DFT results

compound	case	functional	remark	E$_B$(Hf 4f7/2) (adsorbate-free surface E$_{vac}$ = 0, calibrated to one experimental line) [eV]
amorphous HfO2 with 6.7 OH per nm²	surface Hf atom (bonded to 6 O, and to N of the adsorbate; 1.4 Å below the adsorbate-free surface's top heavy atom) beside intact adsorbed Ta(NMe2)5, coverage 0.84 per nm²	r²SCAN ΔSCF on r²SCAN+rVV10 geometries	its lab check passed, but had no case like this; one small patch, and a learned potential made the glass; its calibration, in a metal, may not carry over; a bond of the surface opens; less sure for a transition metal in a compound	21.06